DFT results

crystal & space group & system & method & remark & result \\
\hline
In2GaBi3 & C222 & +0.8% biaxial strain in the (100) plane & DFT-PBEsol & - & density of states within about 0.4 eV of the Fermi energy 0.371 states/eV per atom; avg. in-plane stress (+ = tension) 0.566 GPa \\
AlCo$_8$Ta$_3$ & R3m & under 10 GPa & DFT-PBE & - & density of states within about 0.4 eV of the Fermi energy 1.278 states/eV per atom; spin polarisation near the Fermi level -16.08 %; largest atomic spin magnetic moment 0.381 μ_B \\
Co$_{12}$NbTi$_3$ & Cmmm & (010) plane strained biaxially by -2.25% & DFT-PBEsol & - & density of states within about 0.4 eV of the Fermi energy 1.216 states/eV per atom; energy relative to the unstrained structure 18.86 meV/atom; avg. in-plane stress (+ = tension) -12.12 GPa \\
C$_2$Mo$_3$N$_4$Ti$_3$ & P$\bar{3}$m1 & cell parameters taken from Hf$_3$Mo$_3$C$_2$N$_4$ & DFT-PBE & - & density of states within about 0.4 eV of the Fermi energy 0.524 states/eV per atom \\
Al$_7$Mo$_6$ & R$\bar{3}$m & -0.8% uniaxial strain parallel to [11$\bar{2}$0] & DFT-PBEsol & - & density of states within about 0.4 eV of the Fermi energy 0.562 states/eV per atom; energy relative to the unstrained structure 0.926 meV/atom; uniaxial stress (tension positive) -2.392 GPa \\
GeNi$_2$PtSi$_2$ & Pmm2 & - & DFT-PBE & - & density of states within about 0.4 eV of the Fermi energy 0.281 states/eV per atom \\
W3MoFe8 & P3m1 & +2% biaxial strain in the (10-10) plane, other dimensions held & DFT-PBE & doubtful & density of states within about 0.4 eV of the Fermi energy 1.138 states/eV per atom; spin polarisation near the Fermi level 9.53 %; largest atomic spin magnetic moment 1.595 μ_B; energy relative to the unstrained structure 15.94 meV/atom; avg. in-plane stress (+ = tension) 10.18 GPa \\
Ta2NbCN2 & Amm2 & - & revTPSS & - & density of states within about 0.4 eV of the Fermi energy 0.232 states/eV per atom \\
Ti3AlC2 & P63/mmc & - & DFT (r2SCAN) & - & density of states within about 0.4 eV of the Fermi energy 0.289 states/eV per atom \\
W6AlSiC4 & P-6m2 & +2% uniaxial strain along [1-100] & DFT-PBE & - & density of states within about 0.4 eV of the Fermi energy 0.594 states/eV per atom \\
B$_3$COs$_2$ & Pmn2$_1$ & under 12 GPa & DFT-PBE & - & density of states within about 0.4 eV of the Fermi energy 0.362 states/eV per atom \\
Se$_4$TaV & P$\bar{6}$m2 & AFM stacking of FM (10$\bar{1}$0) layers & PBE+D3(BJ) & doubtful & density of states within about 0.4 eV of the Fermi energy 0.686 states/eV per atom \\